indium gallium zinc oxide in R3m, Ba_{In} center, ordered host, defect charge -1, defect density 1E20/cm³, carrier scattering of phonons omitted, direction-averaged by PBEsol (partly with r2SCAN force constants) + T-matrix and Boltzmann transport (remark: the same calculation in r2SCAN missed its lab check on dopants that give free carriers; the defect's scattering is probably a little low; the real, disordered material conducts heat much less well) → lattice thermal conductivity at 300 K (free paths limited by boundaries to 20 nm) 4.86 W/(m K), lattice thermal conductivity at 300 K (free paths limited by boundaries to 100 nm) 8.12 W/(m K), lattice thermal conductivity at 300 K (free paths limited by boundaries to 1000 nm) 12.9 W/(m K)